Computed values

Crystal, Symmetry, Case, Functional, Result, expt.
Cd3Fe(SO4)4, Pm, -, DFT-r2SCAN, density 4.47 g/cm³; cohesive energy 4.22 eV/atom, -
Br5CsHg2, #11, -, DFT-PBE, density 4.80 g/cm³, -
BiMnO3, Pnma, -, DFT-PBE, density 8.30 g/cm³; cohesive energy 4.56 eV/atom, BiMnO3 (perovskite): density 8.43 g/cm³ (from unit-cell volume)
SbSeU, #129, -, DFT-PBE, density 9.63 g/cm³; energy above competing phases -61 meV/atom; cohesive energy 4.67 eV/atom; states at Fermi level 1.41 per eV per atom, -
CoF6KNi, #47, -, r2SCAN+U, density 3.72 g/cm³; energy above competing phases 43 meV/atom, -
Eu2Li2Te3, #166, -, DFT-PBE, density 5.53 g/cm³; energy above competing phases 6 meV/atom; cohesive energy 3.46 eV/atom; states at Fermi level 0.16 per eV per atom, -
MnPS3, #12, -, r2SCAN+rVV10, density 2.96 g/cm³; energy above competing phases -92 meV/atom; cohesive energy 3.92 eV/atom, -
Re3B, Cmcm, no spin, DFT-r2SCAN, density 19.20 g/cm³; cohesive energy 7.43 eV/atom; states at Fermi level 0.54 per eV per atom, Re3B (Cmcm): density 19.4 g/cm³
O7Sr2Ta2, #36, -, DFT-PBEsol, density 7.07 g/cm³, -
MoN2Ta, #194, -, DFT-r2SCAN, density 12.17 g/cm³; cohesive energy 6.69 eV/atom; states at Fermi level 0.25 per eV per atom, -
O5SiTi2, #141, -, DFT-r2SCAN, density 3.64 g/cm³; energy above competing phases 18 meV/atom; cohesive energy 6.62 eV/atom, -
α-P4S4, C2/c, -, r2SCAN+D4, density 2.23 g/cm³; energy above competing phases 26 meV/atom, density 2.22 g/cm³ (α)
Ga4Re, #229, -, DFT-r2SCAN, density 8.11 g/cm³; energy above competing phases -68 meV/atom; cohesive energy 3.92 eV/atom; states at Fermi level 0.36 per eV per atom, -
FeMnO4V, #91, -, r2SCAN+U, density 4.89 g/cm³; energy above competing phases 20 meV/atom, -
CsRbTe, #62, -, DFT-r2SCAN, density 3.78 g/cm³; energy above competing phases 33 meV/atom; cohesive energy 2.42 eV/atom, -
PbO2, Pnma, -, DFT-r2SCAN, density 9.93 g/cm³; energy above competing phases 65 meV/atom; cohesive energy 3.73 eV/atom; states at Fermi level 0.01 per eV per atom, "PbO2 (P42/mnm): cohesive energy 970.7 kJ/mol (298 K); PbO2 (plattnerite, P42/mnm): density 9.375 g/cm³ (given as specific gravity)"